Compound & Method & Remark & Result \\
\hline
CH$_{2}$CHCHCH$_{2}$O(a) → CH$_{2}$CHCCH$_{2}$O(a) + H(a) on the Ru(10$\bar{1}$5) facet & harmonic transition-state theory on r2SCAN+rVV10//rev-vdW-DF2 & the same calculation in rev-vdW-DF2 missed its lab check on barriers & lg(k$_{fwd}$/s⁻¹) at 200 °C 8.9; lg(k$_{fwd}$/s⁻¹) at 300 °C 9.6; lg(k$_{fwd}$/s⁻¹) at 400 °C 10.0; log10 k$_{b}$ (s⁻¹ per site, unit coverages) at 300 °C 7.2 \\
the reaction CH3C(C)OH* → CH3C(C)O* + H* on Ir(111) & harmonic transition-state theory on rev-vdW-DF2 & this method missed its lab check on barriers & lg(k$_{fwd}$/s⁻¹) at 200 °C 10.3; lg(k$_{fwd}$/s⁻¹) at 300 °C 10.9; lg(k$_{fwd}$/s⁻¹) at 400 °C 11.3; log10 k$_{b}$ (s⁻¹ per site, unit coverages) at 300 °C 10.7 \\
elementary step HI(ads) + O(ads) → OH(ads) + I(ads) on Rh(111) & harmonic transition-state theory on optB88-vdW//rev-vdW-DF2 & the same calculation in rev-vdW-DF2 missed its lab check on barriers; a lower minimum lies just before the saddle & log₁₀(k$_{1}$/s⁻¹), forward step, per site with θ = 1 for each adsorbed reactant, T = 200 °C 12.4; log₁₀(k$_{1}$/s⁻¹), forward step, per site with θ = 1 for each adsorbed reactant, T = 300 °C 12.4; log₁₀(k$_{1}$/s⁻¹), forward step, per site with θ = 1 for each adsorbed reactant, T = 400 °C 12.3 \\
cyclo[C(CH)CHCHCHCHCH]* + O* → cyclo[C(C)CHCHCHCHCH]* + OH* on Mo(110) & harmonic transition-state theory on optB88-vdW//rev-vdW-DF2 & the same calculation in rev-vdW-DF2 missed its lab check on barriers & log₁₀(k$_{1}$/s⁻¹), forward step, per site with θ = 1 for each adsorbed reactant, T = 200 °C -0.6; log₁₀(k$_{1}$/s⁻¹), forward step, per site with θ = 1 for each adsorbed reactant, T = 300 °C 1.8; log₁₀(k$_{1}$/s⁻¹), forward step, per site with θ = 1 for each adsorbed reactant, T = 400 °C 3.5; log10 k$_{b}$ (s⁻¹ per site, unit coverages) at 300 °C 9.4 \\
surface reaction CHNH$_{2}$(a) → CNH$_{2}$(a) + H(a) on the Si termination of hexagonal MoSi$_{2}$(10$\bar{1}$1) & harmonic transition-state theory on r2SCAN+rVV10//rev-vdW-DF2 & the same calculation in rev-vdW-DF2 missed its lab check on barriers & lg(k$_{fwd}$/s⁻¹) at 200 °C 7.0; lg(k$_{fwd}$/s⁻¹) at 300 °C 8.3; lg(k$_{fwd}$/s⁻¹) at 400 °C 9.2; log10 k$_{b}$ (s⁻¹ per site, unit coverages) at 300 °C 7.0 \\
the reaction Mo((CH3)3CN)2(N(CH3)2)2* → Mo((CH3)3CN)2(CH3NCH2)(N(CH3)2)* + H* on Mo/N-terminated β-Mo2N(001) & harmonic transition-state theory on rev-vdW-DF2 & this method missed its lab check on barriers; the program warned about an electronic state & lg(k$_{fwd}$/s⁻¹) at 200 °C 5.5; lg(k$_{fwd}$/s⁻¹) at 300 °C 6.7; lg(k$_{fwd}$/s⁻¹) at 400 °C 7.6; log10 k$_{b}$ (s⁻¹ per site, unit coverages) at 300 °C 4.7; log10 of the reactive sticking coefficient at 300 °C 0.0 \\